Computed values

Calculations on Sr2ScGaSe5 in Cmc2_1 (at 600 K) with r2SCAN+rVV10 yield a lattice thermal conductivity along the a axis of 1.9 W m-1 K-1, a b-axis lattice thermal conductivity of 0.64 W m-1 K-1 and a κ$_{lat}$ (c axis) of 0.85 W m-1 K-1.
Calculations on La$_2$ScInO$_6$ in No. 14 (at 600 K) with r2SCAN yield a force from third-order IFCs as % of that from second-order IFCs at classical thermal displacements of 22, a percent of heat-carrying phonon scattering due to four-phonon processes of 13 and a tunnelling contribution as a percentage of thermal conductivity of 26.
With r2SCAN+U, we obtain for Mg$_2$CrV$_3$O$_8$ in No. 148 (at 300 K) a frequency at 50% cumulative lattice thermal conductivity for 100 nm grains of 122 cm-1 and a frequency at 90% cumulative lattice thermal conductivity for 100 nm grains of 293 cm-1.
Calculations on Ca$_2$HfZrN$_4$ in No. 10 with HSE06+SOC yield a Seebeck coefficient along the most conductive principal axis at 900 K without doping of -212 μV K⁻¹, a Seebeck coefficient S of the undoped material at 900 K along the axis of second-highest conductivity of -198 μV K⁻¹ and an intrinsic S at T = 900 K along the principal axis with the smallest σ of -498 μV K⁻¹.
Calculations on K$_2$AgP in No. 63 with r2SCAN+SOC (remark: The undoped crystal's own electrons and holes change the coefficient by 10 μV/K or more up to 10¹⁸ per cm³ at 900 K, and the second set's often at heavier doping and lower temperature too. Those values hang on the gap, and on giving electrons and holes the same relaxation time. r2SCAN usually makes a gap too narrow. HSE06 gives these bands a gap of 1.83 eV) yield a S$_{undoped}$(900 K) of -707 μV K⁻¹.
Calculations on BaLa2ZnS5 in I4/mcm (at 600 K) with r2SCAN yield an a-axis lattice thermal conductivity of a single 100 nm grain of 0.73 W m-1 K-1, a lattice contribution to the thermal conductivity along b within one grain of size 100 nm of 0.73 W m-1 K-1 and a lattice contribution to the thermal conductivity along c within one grain of size 100 nm of 0.72 W m-1 K-1.
With r2SCAN+U, we obtain for MnHf(AsO$_4$)$_2$ in No. 119 (at 300 K) an a-axis lattice thermal conductivity of a single 100 nm grain of 4.7 W m-1 K-1, a lattice contribution to the thermal conductivity along b within one grain of size 100 nm of 4.7 W m-1 K-1 and a lattice contribution to the thermal conductivity along c within one grain of size 100 nm of 5.6 W m-1 K-1.
With r2SCAN and r2SCAN+rVV10, we obtain for K$_4$CdP$_2$ in No. 166 a largest ω$_{LO}$ among the polar modes of 380 cm-1.
Calculations on SrBiO$_3$ in No. 148 with r2SCAN yield a largest ω$_{LO}$ among the polar modes of 557 cm-1.
Calculations on DyBi$_2$O$_4$Br in No. 123 (at 300 K) with r2SCAN yield a median speed of the phonons responsible for heat conduction along the easiest heat-flow direction of 1.9 km s⁻¹ and a median lifetime of phonons carrying heat along the best-conducting direction of 18 ps.
With r2SCAN, we obtain for SrIrGe$_3$ in No. 107 a ħω_p of 4.1 eV, an rms electron speed at E$_F$ of 0.64 ×10⁶ m/s, a DOS at E$_F$ summed over both spin channels of 0.32 per eV per atom, an electron–phonon coupling constant λ of 0.43, a transport EPC parameter of 0.41 and a phonon energy at which the cumulative transport electron-phonon coupling reaches half its total of 14 meV.
With r2SCAN+rVV10, we obtain for CuInTeS in No. 24 a Cu phonon band center of 113 cm-1, an In phonon band center of 118 cm-1, a Te phonon band center of 118 cm-1 and a S phonon band center of 247 cm-1.